First-principles data

Q: What does DFT-r2SCAN give for a N-for-O substitution (next to 4 Ga) in Ga5CuO8 (space group F-43m) (1 out of 16)?
A: The density of states N(E) averaged over approximately EF ± 0.4 eV is 0.161 states/eV per atom, the spin polarization near EF is -89.14 %, the total magnetization of the cell is 1 Bohr magnetons and the highest spin magnetic moment among all atomic sites is 0.420 Bohr magnetons.

Task: estimate the mBEEF result for ZnAu2Mg4 (space group R-3m).
Answer: density of states N(E) averaged over approximately EF ± 0.4 eV 0.274 states/eV per atom

Task: estimate the PBEsol+D3(BJ) result for SnSiC2 (space group R3m).
Answer: density of states N(E) averaged over approximately EF ± 0.4 eV 0.105 states/eV per atom

Task: estimate the DFT-PBEsol result for As substituting for Al in Hf3AlN (space group Cmcm) (1 in 6).
Answer: density of states N(E) averaged over approximately EF ± 0.4 eV 0.475 states/eV per atom